Calculated properties

Q: What does r2SCAN+rVV10 give for a single Ru adatom on a 1-ML pseudomorphic Au overlayer on W(110) (remark: the added element's arrangement is assumed)?
A: The distance to the nearest Au atom (at the easiest hop's saddle) is 2.57 Å, the height above the clean surface's outermost atom (at the easiest hop's saddle) is 2.02 Å, the Bader charge (at the easiest hop's saddle) is 0.34 e and the magnitude of its Hirshfeld spin moment (at the easiest hop's saddle) is 2.85 μB.